Crystal  Space group  Case  Theory  Remark  E_f [eV]
trigonal H2NiO2  P-3m1, no. 164  neutral vacancy on the nickel sublattice (V_{Ni}), under +0.75% of biaxial strain in the (0001) plane, 45-atom cell, from the pure elements  rev-vdW-DF2  -  0.48
tetragonal Cu4TiP2As2  P4/mmm, no. 123  neutral arsenic on the titanium site (As_{Ti}), 36-atom cell, from the pure elements  optB88-vdW  doubtful: it includes the strain energy of another functional's geometry  4.20